Task: estimate the transition-state theory on r2SCAN+rVV10 result for the reaction Hf(NMe2)4 → Hf(NMe2)3* + NMe2* (Hf(NMe2)4 = tetrakis(dimethylamido)hafnium) at a full inhibitor layer of butylamine (bound by BuNH2 → C4H10N* + ½ H2; 6.1 per nm²) on clean tungsten (110) surface (1.48 nm² cell, gas at 10 Pa) (remark: not checked against measurements; a surface atom is drawn up, over an unknown barrier; from a constrained structure, not a true saddle; with estimated vibrations).
Answer: log10(A / s⁻¹) for the reaction from the adsorbed state at 250 °C 8.2 and lg(k/s⁻¹) for the reaction starting from the adsorbed state, 250 °C -83.2

Task: estimate the transition-state theory on r2SCAN+rVV10 result for the reaction N-H* + RuCp2 → N-Ru(C5H5)* + CpH (RuCp2 = bis(cyclopentadienyl)ruthenium) on β-Si3N4(0001) with 6.0 OH and 6.0 NH per nm² (1.50 nm² cell, gas at 10 Pa) (remark: this method missed its lab check on sticking probabilities; a higher saddle may lie on the way; a lower path may exist; a structure isn't fully relaxed; the slab has a lower form; with estimated vibrations).
Answer: log10(A / s⁻¹) for the reaction from the adsorbed state at 250 °C 12.6 and lg(k/s⁻¹) for the reaction starting from the adsorbed state, 250 °C -14.1

Task: estimate the transition-state theory on r2SCAN+rVV10 result for the reaction O-H* + Mo(C6H6)2 → O-Mo(C6H6)(C6H6·H)* on Cu₂O(100) with a bridging OH density of 5.6 nm⁻², as a model of the native oxide on Cu (1.43 nm² cell, gas at 10 Pa) (remark: this method missed its lab check on sticking probabilities; a lower path may exist; with estimated vibrations).
Answer: log10(A / s⁻¹) for the reaction from the adsorbed state at 250 °C 13.1 and lg(k/s⁻¹) for the reaction starting from the adsorbed state, 250 °C 0.4

Task: estimate the transition-state theory on r2SCAN+rVV10 result for the reaction MoCl5 → MoCl4* + Cl* at a full inhibitor layer of 3-hexyne (bound by hexyne + H* → C6H11*; 2.5 per nm²) on amorphous HfO₂ surface with an OH density of 6.7 nm⁻² (1.19 nm² cell, gas at 10 Pa) (remark: not checked against measurements; an unconfirmed saddle; includes a rearrangement of the surface; one patch of a glass that a learned potential made; the adsorbed precursor is ionized, so this holds only at about one per cell; with estimated vibrations).
Answer: log10(A / s⁻¹) for the reaction from the adsorbed state at 400 °C 10.7 and lg(k/s⁻¹) for the reaction starting from the adsorbed state, 400 °C 3.8

Q: What does transition-state theory on r2SCAN+rVV10 give for the reaction [C4H9S]* + Ru(EtCp)(dmpd) → dmpd* + [C4H9S]Ru(EtCp) (Ru(EtCp)(dmpd) = (2,4-dimethylpentadienyl)(ethylcyclopentadienyl)ruthenium) at a full inhibitor layer of butanethiol (bound by BuSH → C4H9S* + ½ H2; 5.7 per nm²), less one molecule per cell, on bare Ru(0001) (1.57 nm² cell, gas at 10 Pa) (remark: not checked against measurements; a higher saddle may lie on the way; from a constrained structure, not a true saddle; with estimated vibrations)?
A: The log10(A / s⁻¹) for the reaction from the adsorbed state at 250 °C is 14.0 and the lg(k/s⁻¹) for the reaction starting from the adsorbed state, 250 °C is -13.9.

Q: What does transition-state theory on r2SCAN+rVV10 give for the reaction Si(OH)(OtBu)3 → C12H27O4Si* + H* (by O-H scission, opening one of the surface's Si-O bonds; Si(OH)(OtBu)3 = tris(tert-butoxy)(hydroxy)silane) on methylated amorphous SiO2 (a model of SiOCH), with 2.8 Si-CH3 and 1.4 OH per nm² (1.45 nm² cell, gas at 10 Pa) (remark: this method missed its lab check on sticking probabilities; a lower path may exist; one patch of a glass that a learned potential made; the slab may have a lower form; with estimated vibrations)?
A: The log10(A / s⁻¹) for the reaction from the adsorbed state at 250 °C is 11.8 and the lg(k/s⁻¹) for the reaction starting from the adsorbed state, 250 °C is -1.7.

Task: estimate the transition-state theory on r2SCAN+rVV10 result for the reaction MoCl5 → MoCl4* + Cl* at a full inhibitor layer of dichlorodimethylsilane (bound by SiMe2Cl2 + H* → SiC2H6Cl* + HCl; 3.6 per nm²), less one molecule per cell, on amorphous Al₂O₃ surface with an OH density of 7.2 nm⁻² (1.11 nm² cell, gas at 10 Pa) (remark: not checked against measurements; one patch of a glass that a learned potential made; the slab has a lower form; with estimated vibrations).
Answer: log10(A / s⁻¹) for the reaction from the adsorbed state at 400 °C 10.3 and lg(k/s⁻¹) for the reaction starting from the adsorbed state, 400 °C 0.9

Q: What does transition-state theory on r2SCAN+rVV10 give for the reaction [C4H9S]* + HfCp(NMe2)3 → NMe2* + [C4H9S]Hf(C5H5)(NMe2)2* (HfCp(NMe2)3 = (cyclopentadienyl)tris(dimethylamido)hafnium) at a full inhibitor layer of diethyl sulfide (bound by Et2S → C4H9S* + ½ H2; 2.7 per nm²) on bare Cu(111) (1.48 nm² cell, gas at 10 Pa) (remark: not checked against measurements; an unconfirmed saddle; with estimated vibrations)?
A: The log10(A / s⁻¹) for the reaction from the adsorbed state at 250 °C is 12.7 and the lg(k/s⁻¹) for the reaction starting from the adsorbed state, 250 °C is -6.6.

Q: What does transition-state theory on r2SCAN+rVV10 give for the reaction MoO2Cl2 → MoO2Cl* + Cl* at a full inhibitor layer of 1,2,4-triazole (bound by triazole → C2H2N3* + ½ H2; 5.6 per nm²), less one molecule per cell, on clean TiN(100) surface (1.78 nm² cell, gas at 10 Pa) (remark: not checked against measurements; its electronic state is in doubt; with estimated vibrations)?
A: The log10(A / s⁻¹) for the reaction from the adsorbed state at 400 °C is 13.2 and the lg(k/s⁻¹) for the reaction starting from the adsorbed state, 400 °C is 6.6.

Task: estimate the transition-state theory on r2SCAN+rVV10 result for the reaction O-H* + Mo(NtBu)2(NMe2)2 → O-Mo(NtBu)(NHtBu)(NMe2)2* (Mo(NtBu)2(NMe2)2 = bis(tert-butylimido)bis(dimethylamido)molybdenum) on amorphous Ta2O5 with 4.7 OH per nm² (1.27 nm² cell, gas at 10 Pa) (remark: this method missed its lab check on sticking probabilities; a lower, reacted state exists; crowded by its periodic images; one patch of a glass that a learned potential made; the slab has a lower form; with estimated vibrations).
Answer: log10(A / s⁻¹) for the reaction from the adsorbed state at 250 °C 13.1 and lg(k/s⁻¹) for the reaction starting from the adsorbed state, 250 °C 7.1

Task: estimate the transition-state theory on r2SCAN+rVV10 result for the reaction MoOF4 → MoOF3* + F* on model native oxide of W: a-WO₃, 4.1 OH nm⁻² (1.46 nm² cell, gas at 10 Pa) (remark: this method missed its lab check on sticking probabilities; one patch of a glass that a learned potential made; other bonds change too; with estimated vibrations).
Answer: log10(A / s⁻¹) for the reaction from the adsorbed state at 250 °C 13.1 and lg(k/s⁻¹) for the reaction starting from the adsorbed state, 250 °C 8.7

Task: estimate the transition-state theory on r2SCAN+rVV10 result for the reaction MoCl5 → MoCl5* (between the inhibitors) at a full inhibitor layer of aniline (bound by aniline + OH* → C6H6N* + H2O; 3.6 per nm²) on wurtzite CoO(0001) with 5.7 bridging OH per nm² (a model of cobalt's native oxide) (1.40 nm² cell, gas at 10 Pa) (remark: not checked against measurements; from a constrained structure, not a true saddle; its electronic state is in doubt; the adsorbed precursor is ionized, so this holds only at about one per cell; the top may be a constrained point on the way into the layer; with estimated vibrations).
Answer: log10(A / s⁻¹) for the reaction from the adsorbed state at 400 °C 12.5 and lg(k/s⁻¹) for the reaction starting from the adsorbed state, 400 °C 8.3

Task: estimate the transition-state theory on r2SCAN+rVV10 result for the reaction [C6H5N]H* + Ru(EtCp)2 → [C6H5N]Ru(EtCp)* + EtCpH (Ru(EtCp)2 = bis(ethylcyclopentadienyl)ruthenium) at a full inhibitor layer of aniline (bound by aniline → C6H6N* + ½ H2; 2.0 per nm²) on clean cobalt (0001) surface (1.47 nm² cell, gas at 10 Pa) (remark: not checked against measurements; with estimated vibrations).
Answer: log10(A / s⁻¹) for the reaction from the adsorbed state at 250 °C 13.1 and lg(k/s⁻¹) for the reaction starting from the adsorbed state, 250 °C -10.6

Q: What does transition-state theory on r2SCAN+rVV10 give for the reaction [C4H9S]* + Mo(CO)6 → [C4H9S]Mo(CO)5* + CO at a full inhibitor layer of butanethiol (bound by BuSH → C4H9S* + ½ H2; 5.9 per nm²) on clean molybdenum (110) surface (1.54 nm² cell, gas at 10 Pa) (remark: not checked against measurements; a structure isn't fully relaxed; from a constrained structure, not a true saddle; with estimated vibrations)?
A: The log10(A / s⁻¹) for the reaction from the adsorbed state at 250 °C is 10.4 and the lg(k/s⁻¹) for the reaction starting from the adsorbed state, 250 °C is -35.9.

Q: What does transition-state theory on r2SCAN+rVV10 give for the reaction O-H* + Hf(MeCp)2Me2 → O-Hf(MeCp)Me2* + MeCpH (Hf(MeCp)2Me2 = dimethylbis(methylcyclopentadienyl)hafnium) on amorphous TiO₂ surface with an OH density of 4.1 nm⁻² (1.46 nm² cell, gas at 10 Pa) (remark: this method missed its lab check on sticking probabilities; an upper limit; one patch of a glass that a learned potential made; with estimated vibrations)?
A: The log10(A / s⁻¹) for the reaction from the adsorbed state at 250 °C is 11.8 and the lg(k/s⁻¹) for the reaction starting from the adsorbed state, 250 °C is 2.8.

Task: estimate the transition-state theory on r2SCAN+rVV10 result for the reaction butanal → C4H8O(H)* (in which the surface's Si-H bond parts, with what it took from the surface in brackets) on Si(100)-(2×1), with one H on each dimer atom (1.18 nm² cell, gas at 10 Pa) (remark: this method missed its lab check on sticking probabilities; with estimated vibrations).
Answer: log10(A / s⁻¹) for the reaction from the adsorbed state at 250 °C 11.3 and lg(k/s⁻¹) for the reaction starting from the adsorbed state, 250 °C 0.3

Task: estimate the transition-state theory on r2SCAN+rVV10 result for the reaction MoCl5 → MoCl4* + Cl* at a full inhibitor layer of bis(dimethylamino)dimethylsilane (bound by SiMe2(NMe2)2 + H* → SiC4H12N* + C2H7N; 2.3 per nm²) on hydroxylated monoclinic ZrO2(-111), with 4.5 bridging OH per nm² (1.33 nm² cell, gas at 10 Pa) (remark: not checked against measurements; from a constrained structure, not a true saddle; the reference layer relaxed to a lower form; with estimated vibrations).
Answer: log10(A / s⁻¹) for the reaction from the adsorbed state at 400 °C 12.4 and lg(k/s⁻¹) for the reaction starting from the adsorbed state, 400 °C -15.2

Task: estimate the transition-state theory on r2SCAN+rVV10 result for the reaction Hf(MeCp)2Me2 → C14H19Hf* + H* (by C-H scission; Hf(MeCp)2Me2 = dimethylbis(methylcyclopentadienyl)hafnium) on clean platinum (111) surface (1.07 nm² cell, gas at 10 Pa) (remark: this method missed its lab check on sticking probabilities; a lower path may exist; a lower, reacted state exists; its electronic state is in doubt; with estimated vibrations).
Answer: log10(A / s⁻¹) for the reaction from the adsorbed state at 250 °C 12.5 and lg(k/s⁻¹) for the reaction starting from the adsorbed state, 250 °C 10.7

Q: What does transition-state theory on r2SCAN+rVV10 give for the reaction BuPO3H2 → O2P(OH)Bu* + H* (by O-H scission, on the surface's metal atoms; BuPO3H2 = butylphosphonic acid) on bare cubic TaN(100), distorted (1.54 nm² cell, gas at 10 Pa) (remark: this method missed its lab check on sticking probabilities; a structure isn't fully relaxed; the adsorbed molecule has all but reacted; the ideal slab's distortion is peculiar to this cell; with estimated vibrations)?
A: The log10(A / s⁻¹) for the reaction from the adsorbed state at 250 °C is 13.7 and the lg(k/s⁻¹) for the reaction starting from the adsorbed state, 250 °C is 5.4.

Q: What does transition-state theory on r2SCAN+rVV10 give for the reaction Ru(tmm)(CO)3 → Ru(tmm)(CO)2* + CO (Ru(tmm)(CO)3 = tricarbonyl(trimethylenemethane)ruthenium) on Si₀.₅Ge₀.₅(100)-(2×1):H (1 H per dimer atom) (1.22 nm² cell, gas at 10 Pa) (remark: this method missed its lab check on sticking probabilities; one random arrangement of the alloy; with estimated vibrations)?
A: The log10(A / s⁻¹) for the reaction from the adsorbed state at 250 °C is 12.2 and the lg(k/s⁻¹) for the reaction starting from the adsorbed state, 250 °C is -5.8.